At the PBEsol level, Ti₃CrN₄ (Pm3̄m, no. 221) (remark: doubtful: the cell and its end members may not have kept one structure) shows a mixing enthalpy with respect to Fm3̄m TiN and Fm3̄m CrN of -21.47 meV/atom.
At the WC level, TiCrN₂ (P4/mmm, no. 123) (remark: doubtful: it includes the strain energy of another functional's geometry) shows a mixing enthalpy with respect to Fm3̄m TiN and Fm3̄m CrN of -51.92 meV/atom.